DFT results

[r2SCAN+rVV10] NdS(100) (Fm-3m)/MnPt(001) (P4/mmm): work of separation per unit area = 2.67 J/m2, shortest distance across the interface = 3.06 angstrom, contact potential difference = -2.65 eV
[r2SCAN+rVV10] Ba3SiO5(110) (I4/mcm)/Ta3N5(001) (Cmcm), coincidence cell 2: work of separation per unit area = 2.41 J/m2, shortest distance across the interface = 1.87 angstrom, potential step due to the interface dipole = -0.900 eV
[r2SCAN+rVV10] MgCN2(01-12) (R-3m)/BiVO4(110) (C2/c): work of separation per unit area = 0.441 J/m2, shortest distance across the interface = 2.20 angstrom, potential step due to the interface dipole = 0.415 eV
[r2SCAN+rVV10] I4/mcm Ni2B(101) on Cmc21 MoP2(010): work of separation per unit area = 2.91 J/m2, shortest distance across the interface = 2.06 angstrom, contact potential difference = 0.0772 eV
[r2SCAN+rVV10] Ag(111) (Fm-3m)/VNi3(112) (I4/mmm): work of separation per unit area = 2.95 J/m2, shortest distance across the interface = 2.49 angstrom, contact potential difference = -0.659 eV
[r2SCAN+rVV10] ThOS(001) (P4/nmm)/SrTiO3(100) (Pm-3m): work of separation per unit area = 0.806 J/m2, shortest distance across the interface = 2.64 angstrom, potential step due to the interface dipole = -0.723 eV
[r2SCAN+rVV10] K(100) (Im-3m)/Ba2ZrS4(001) (I4/mmm) (remark: this method failed a lab check: work of separation): work of separation per unit area = 0.446 J/m2
[r2SCAN+rVV10] Pt(111) (Fm-3m)/WN(0001) (P-6m2): work of separation per unit area = 7.14 J/m2, shortest distance across the interface = 2.67 angstrom, contact potential difference = 0.478 eV
[r2SCAN+rVV10] TiN(001)–Al-terminated Ta2AlC(0001) (211 MAX structure) interface: interface separation energy = 1.80 J/m2, effective work of adhesion min(W_sep, 2γ_metal) = 1.80 J/m2, Young's contact angle = 89.3 degrees, interfacial distance = 2.20 angstrom
[r2SCAN+rVV10] InGaAs2(112) (P-4m2) [zincblende (110)]/InSb(110) (F-43m): work of separation per unit area = 0.620 J/m2, shortest distance across the interface = 2.64 angstrom, potential step due to the interface dipole = 0.267 eV
[r2SCAN+rVV10] Na2Se(110) (Fm-3m)/SrNiF6(10-10) (R-3m): work of separation per unit area = 1.07 J/m2, shortest distance across the interface = 1.88 angstrom, potential step due to the interface dipole = -2.44 eV
[r2SCAN+rVV10] P4/mmm CoPt(100) on Fm-3m CoSi2(110): work of separation per unit area = 4.33 J/m2, shortest distance across the interface = 2.38 angstrom, contact potential difference = -0.284 eV